Computed values

NbTiO₄ (I4₁md) by PBEsol+U (remark: signs depend on the cell's orientation) → piezoelectric polarisation per unit strain, e15 -1.35 C/m², piezoelectric polarisation per unit strain, e31 0.03 C/m², piezoelectric polarisation per unit strain, e33 -0.41 C/m²
AgCuSc2O4 (P-6m2) by r²SCAN (remark: signs depend on the cell's orientation) → piezoelectric polarisation per unit strain, e22 -0.03 C/m²